Calculated properties

Q: What does transition-state theory on r²SCAN+rVV10 give for MoCl5 adsorbed on a full inhibitor layer of acetic acid (bound by AcOH + OH* → C2H3O2* + H2O; 3.4 per nm²), less one molecule per cell, on amorphous SiO2 with 4.1 OH per nm² (1.45 nm² cell) (remark: not checked against measurements; one patch of a glass that a learned potential made; the slab has a lower form; with estimated vibrations)?
A: The Arrhenius activation energy of molecular desorption (400 °C) is 1.13 eV, the log10 of the prefactor of molecular desorption in s⁻¹ (400 °C) is 17.7, the log10 of the rate constant of molecular desorption in s⁻¹ (250 °C) is 6.8, the log10 of the rate constant of molecular desorption in s⁻¹ (400 °C) is 9.3 and the log10 of the rate constant of molecular desorption in s⁻¹ (550 °C) is 10.8.